DFT results

compound & space group & case & method & remark & result \\
\hline
a shorted capacitor of tetragonal (P4mm) KNbO3 (001) between Pd(001) electrodes & - & 16 cation planes thick, ending in NbO2 below and KO above, fcc Pd strained to fit the film, abrupt single-domain model, polarized toward the top interface & RPBE on r²SCAN+rVV10 geometries & not checked against measurements; carriers spilled into the film in r2SCAN+rVV10, so barriers and fields reflect a pinned band edge, not the interface & out-of-plane electric field in the film (negative if it opposes the polarization) 1.6 MV/cm \\
dissociative attachment process e + RuO$_{2}$H → O⁻ + Ru(O)H in the gas phase & - & - & ωB97M-V//ωB97X-D3(BJ) & not checked against measurements; unsure, as CCSD(T) disagrees & thermochemical threshold energy at 0 K 3.40 eV \\
BH$_{2}$OH* → BHOH* + H* on Ru(0001) & - & - & optB88-vdW//rev-vdW-DF2 & not checked against measurements; a bond is so stretched that an adsorbate may be little more than its pieces & reaction energy (each species adsorbed separately) -0.21 eV \\
SiI(CH$_{3}$)$_{2}$* → Si(CH$_{3}$)$_{2}$* + I* on Cu(111) & - & - & r²SCAN+rVV10//rev-vdW-DF2 & not checked against measurements; an adsorbate has partly split & reaction energy (each species adsorbed separately) -0.15 eV \\
amorphous form of InGaZnO$_{4}$ & - & In atom (neighbours O at 2.09, 2.10, 2.14 and 2.45 Å; H at 1.79 Å; nearest metal Ga at 3.14 Å; 1.79 Å from the defect) at interstitial H (charge -1; as H on metal; nearest metals In at 1.8 Å, Zn at 2.0 Å, Ga at 2.9 Å, Ga at 3.0 Å and Ga at 3.2 Å) & LAK on r²SCAN geometries & such values missed their lab check, which had only other elements; a learned potential made the glass; usually not the lowest form at this charge; includes a lasting rearrangement of the glass & quadrupole coupling C_Q of ¹¹⁵In -284 MHz; field-gradient asymmetry η 0.47 \\
monoclinic hafnium zirconium oxide HfZrO$_{4}$ & Pc, No. 7 & (N$_\text{O}$ + F$_\text{O}$) complex, polar orthorhombic phase, alternating Hf/Zr (001) layers, charge state 0, at the O site coordinated by 2 Zr (2.04–2.16 Å) and 1 Hf (2.13 Å) and the O site coordinated by 2 Hf (2.12–2.24 Å) and 2 Zr (2.15–2.26 Å) & DFT (r2SCAN) & such values missed their lab check & initial-state O 1s binding-energy shift from the perfect crystal (one atom 2.4 Å from the defect's centre) 0.00 eV; initial-state O 1s binding-energy shift from the perfect crystal (mean over 2 atoms 2.7 Å from the defect's centre) -0.01 eV; initial-state O 1s binding-energy shift from the perfect crystal (one atom 2.9 Å from the defect's centre) -0.04 eV; initial-state O 1s binding-energy shift from the perfect crystal (one atom 3.1 Å from the defect's centre, the lower in value of 2 sorts there) -0.01 eV; initial-state O 1s binding-energy shift from the perfect crystal (one atom 3.1 Å from the defect's centre, the higher in value of 2 sorts there) 0.07 eV; initial-state O 1s binding-energy shift from the perfect crystal (one atom 3.2 Å from the defect's centre) 0.01 eV \\
gas-phase reaction WCl5(NH3) → WCl5 + NH3 & - & - & a collision-limit estimate on ωB97M(2)//PBE0-D3(BJ) & not checked against measurements; spin-orbit coupling is treated only roughly & log10 of an upper bound on the high-pressure rate constant in s⁻¹ (200 °C) 4.0; log10 of an upper bound on the high-pressure rate constant in s⁻¹ (300 °C) 6.3; log10 of an upper bound on the high-pressure rate constant in s⁻¹ (400 °C) 7.8 \\
two-atom system of uncharged Fe and Sn in free space & - & different orbitals for different spins, lowest state found & scalar-relativistic CCSD(T) & less sure, as one determinant describes the pair poorly; unlike r2SCAN's & net number of unpaired spins (1.2 Å apart) 2 \\
the gas-phase dissociative electron attachment e⁻ + PdF3 → PdF2⁻ + F & - & - & ωB97M-V//ωB97X-D3(BJ) & not checked against measurements & thermochemical threshold energy at 0 K -1.76 eV \\
OH⁻ formation from gaseous TeO(OH) by electron-induced ion-pair dissociation, leaving TeO⁺ & - & - & CCSD(T)//ωB97X-D3(BJ) & not checked against measurements & thermochemical threshold energy at 0 K 10.15 eV \\
amorphous Si$_{36}$N$_{22}$C$_{28}$H$_{54}$ (SiCN:H, [H] = 39 at.%) & - & reaction Si-H + HCl → Si-Cl + H2 of one molecule with one Si-H bond, cleavage of one typical 1.49 Å bond between the attacked Si (bonded to 2 H, 2 C) and H (bonded to 1 Si) & r²SCAN+rVV10 & this method missed its lab check on reaction energies; the glass is a bond-switching model & free energy of reaction (each gas at 1 bar, with the by-product removed to the gas, 25 °C) -0.92 eV; free energy of reaction (each gas at 1 bar, with the by-product removed to the gas, 400 °C) -0.82 eV; free energy of reaction (each gas at 1 bar, with the by-product removed to the gas, 900 °C) -0.72 eV \\
two-atom system of uncharged Os and Pt in free space & - & putative electronic ground state & scalar-relativistic r²SCAN & - & energy of the next electron configuration found above the lowest (1.1 Å apart) 0.33 eV; energy of the next electron configuration found above the lowest (1.3 Å apart) 0.46 eV; energy of the next electron configuration found above the lowest (1.4 Å apart) 0.79 eV; energy of the next electron configuration found above the lowest (1.5 Å apart) 0.66 eV; energy of the next electron configuration found above the lowest (1.6 Å apart) 0.28 eV; energy of the next electron configuration found above the lowest (1.8 Å apart) 0.46 eV \\
removal of the CH$_{3}$NC(CH$_{3}$)NCH$_{2}$ ligand from adsorbed Ir(CH$_{3}$NC(CH$_{3}$)NCH$_{2}$) on Ir(111) to form Ir* + CH$_{3}$NC(CH$_{3}$)NCH$_{2}$* & - & - & harmonic transition-state theory on RPBE//rev-vdW-DF2 & - & log10 of the forward rate constant in s⁻¹ (200 °C) -1.2; log10 of the forward rate constant in s⁻¹ (300 °C) 1.0; log10 of the forward rate constant in s⁻¹ (400 °C) 2.6; log10 of the backward rate constant in s⁻¹ (300 °C, per site at unit coverages) 4.9 \\
amorphous GaZnO_x (Ga/Zn = 2/1) & - & Zn atom (bonded to 4 O; 2.83 Å from the defect) at interstitial H (charge +1; as a hydroxyl; nearest metals Zn at 2.3 Å, Ga at 2.4 Å, Zn at 2.6 Å, Zn at 2.8 Å and Ga at 3.1 Å) & LAK on r²SCAN geometries & such values missed their lab check; a learned potential made the glass & quadrupole coupling C_Q of ⁶⁷Zn -15.3 MHz \\
amorphous InZnO_x (In/Zn = 1/1) & - & In atom (bonded to 5 O; 2.63 Å from the defect) at interstitial H (charge +1; as a hydroxyl; nearest metals In at 2.3 Å, Zn at 2.5 Å, In at 2.6 Å, In at 2.6 Å and In at 2.9 Å) & DFT (r2SCAN) & not checked against measurements; a learned potential made the glass; without the cell's charged background, about 0.2 eV higher per unit of positive charge; with the core hole its sign may differ & initial-state In 1s binding-energy shift (relative to its element's mean in the defect-free film) 0.10 eV; initial-state In 1s binding-energy shift (relative to the same atom without the defect) 0.04 eV \\
TiCl$_{4}$ on 1 ML H-capped 4H-SiC(0001) (one H atop each top Si) & - & undissociated, 1.02 molecules/nm² & r²SCAN+rVV10 & - & shortest nonbonded distance from adsorbate Cl to surface H 3.06 Å; largest change in Ti-Cl bond length on adsorption 0.001 Å \\